{"compound": "Sn3GeO8", "space_group": "P-4m2", "system": "+2% biaxial strain in the (110) plane", "method": "r²SCAN", "mean atomic volume [Å3/atom]": 13}